First-principles data

Ta(110) on Ti-ended Ti2SC(0001) (211 MAX structure) was studied in r²SCAN+rVV10, where its work of separation equals 4.42 J/m², its work of adhesion Wad (at most 2γ_metal) equals 4.42 J/m², its angle of contact equals 57 ° and its interfacial distance equals 2.52 angstrom.